crystal	symmetry	system	functional	result
Zn4In2O6(O2)	P2/m	-	DFT (r2SCAN)	cell volume per atom 12.1 Å3/atom
KMoO$_2$	R$\bar{3}$m, rhombohedral	-	r2SCAN+U	highest magnetic moment on any atom 1.78 μB; spontaneous magnetization 0.00 T; energy gain of the FM state over the most stable alternative spin configuration -61 meV per magnetic atom
LaMg3N3	P-31m	-	DFT (r2SCAN)	mass per unit volume 4.11 g cm⁻³; energy relative to competing phases 208 meV per atom; cohesive energy 4.24 eV/atom
Ca$_6$Mg$_3$Al	P2$_1$/m, monoclinic	(10$\bar{2}$) surface plane	DFT (r2SCAN)	surface energy σ 0.65 J/m2
YScVFe3	P63mc	(10-12) surface	DFT (r2SCAN)	surface energy σ 1.81 J/m2
Y$_2$TaO$_5$	Immm, orthorhombic	-	DFT (r2SCAN)	heat of formation -3.40 eV/atom
Zn$_3$(PO$_4$)$_2$ (zinc phosphate)	Aea2, orthorhombic	-	hybrid DFT (HSE06)	calculated energy band gap 5.29 eV
MnPt2AsF3	P4/nmm	-	r2SCAN+rVV10	mass per unit volume 7.76 g cm⁻³; energy relative to competing phases 321 meV per atom; cohesive energy 4.51 eV/atom; density of states at the Fermi energy 0.24 per eV per atom